DFT results

Within r2SCAN+rVV10//rev-vdW-DF2, the reaction H2O* → OH* + H* on Ir(111) precovered with 2.9 PF3 per nm² (1.03 nm² cell) (remark: not checked against measurements) is found to have a reaction energy relative to isolated adsorbed species, without coadsorbate interactions of 0.18 eV. Within optB88-vdW//rev-vdW-DF2, the bond scission of adsorbed CHCC(O)CHCHCC that gives CHCCCHCHCC* and O* on rhodium (100) (remark: not checked against measurements) is found to have a reaction energy relative to isolated adsorbed species, without coadsorbate interactions of -0.12 eV.